First-principles data

r2SCAN on HSE06 geometries run on 4H-SiC (P63mc), vacancy of Si next to interstitial F, 4H polytype, charge 0, spin 3/2, on the hexagonal site of Si, about Cs symmetry, nucleus: Si with 4 C at 1.83 to 1.90 Å, 1.83 Å from the atom with the most spin, mean of 4 alike (remark: a state with opposed spins is lower; not HSE06's ground state) finished: N↑ − N↓ in the atom's Voronoi cell = 0.009 electrons
HSE06 run on silicon-I, Os interstitial defect, charge +1, spin 1/2, about D2d symmetry, nucleus: Os with 10 Si at 2.45 to 2.75 Å, part of the defect and with the most spin (remark: sensitive to the k-mesh) finished: N↑ − N↓ in the atom's Voronoi cell = 0.457 electrons, atomic s spin population ρ_s (PAW sphere) = 0.027 electrons, p-orbital spin population in the atom's PAW sphere = 0.003 electrons, d-orbital spin population in the atom's PAW sphere = 0.436 electrons, N_f↑ − N_f↓ in the atom's PAW sphere = -0.001 electrons
r2SCAN on HSE06 geometries run on α-quartz silica (No. 154), Ag atom occupying a Si lattice site, charge -2, spin 1/2, about C2 symmetry, nucleus: Si with 4 O at 1.55 to 1.66 Å, 3.34 Å from the atom with the most spin, mean of 2 alike finished: N↑ − N↓ in the atom's Voronoi cell = 0.004 electrons
PBEsol on HSE06 geometries run on beta-silicon nitride, O atom occupying a N lattice site paired with a B atom occupying a Si lattice site, charge -1, spin 1/2, on the N site with 3 Si at a mean 1.74 Å, about C1 symmetry, nucleus: Si with 4 N at 1.71 to 1.74 Å, 4.56 Å from the atom with the most spin (remark: this charge is never the stable one) finished: N↑ − N↓ in the atom's Voronoi cell = 0.014 electrons
r2SCAN on HSE06 geometries run on alpha-alumina, Zr atom occupying an Al lattice site, charge -1, spin 1, about C3 symmetry, nucleus: Al with 6 O at 1.84 to 1.97 Å, 4.76 Å from the atom with the most spin, mean of 3 alike finished: N↑ − N↓ in the atom's Voronoi cell = 0.002 electrons
HSE06 run on monoclinic hafnium oxide (No. 14), O vacancy paired with a Hf vacancy, charge -3, spin 1/2, on the O site with 3 Hf at a mean 2.08 Å, about C1 symmetry, nucleus: Hf with 7 O at 2.05 to 2.25 Å, 3.37 Å from the atom with the most spin finished: N↑ − N↓ in the atom's Voronoi cell = 0.009 electrons, atomic s spin population ρ_s (PAW sphere) = 0.001 electrons, d-orbital spin population in the atom's PAW sphere = 0.008 electrons
HSE06 run on HfZrO4 (Pc), interstitial O, polar orthorhombic phase, Hf and Zr in alternate (001) planes, charge +1, spin 1/2, about C1 symmetry, nucleus: Hf with 7 O at 2.04 to 2.22 Å, 2.14 Å from the atom with the most spin (remark: this charge is never the stable one) finished: N↑ − N↓ in the atom's Voronoi cell = -0.003 electrons, d-orbital spin population in the atom's PAW sphere = -0.004 electrons
HSE06 run on rutile SnO2 (P42/mnm), N on O's site, charge 0, spin 1/2, about C2v symmetry, nucleus: Sn with 5 O at 2.05 to 2.08 Å and 1 N at 2.11 Å, 2.11 Å from the atom with the most spin, mean of 2 alike finished: N↑ − N↓ in the atom's Voronoi cell = -0.005 electrons, atomic s spin population ρ_s (PAW sphere) = -0.007 electrons, p-orbital spin population in the atom's PAW sphere = -0.008 electrons, d-orbital spin population in the atom's PAW sphere = 0.002 electrons, N_f↑ − N_f↓ in the atom's PAW sphere = 0.004 electrons
r2SCAN on HSE06 geometries run on hafnium silicate (HfSiO4) (No. 141), O vacancy, charge -1, spin 1/2, about Cs symmetry, nucleus: O with 1 Si at 1.69 Å and 2 Hf at 2.09 to 2.23 Å, 3.94 Å from the atom with the most spin, mean of 2 alike (remark: this charge is never the stable one) finished: N↑ − N↓ in the atom's Voronoi cell = 0.011 electrons
r2SCAN on HSE06 geometries run on sinoite (disilicon dinitride oxide), H interstitial defect paired with N on the O site, charge +1, spin 1/2, about Cs symmetry, nucleus: Si with 1 O at 1.62 Å and 3 N at 1.71 to 1.74 Å, 3.64 Å from the atom with the most spin, mean of 2 alike finished: N↑ − N↓ in the atom's Voronoi cell = -0.001 electrons
HSE06 run on zinc-blende gallium arsenide (No. 216), As vacancy, charge +2, spin 1/2, about C3v symmetry, nucleus: Ga with 3 As at 2.40 Å, 4.5 Å from the atom with the most spin (remark: this charge is never the stable one) finished: N↑ − N↓ in the atom's Voronoi cell = 0.106 electrons, atomic s spin population ρ_s (PAW sphere) = 0.002 electrons, p-orbital spin population in the atom's PAW sphere = 0.037 electrons, d-orbital spin population in the atom's PAW sphere = 0.001 electrons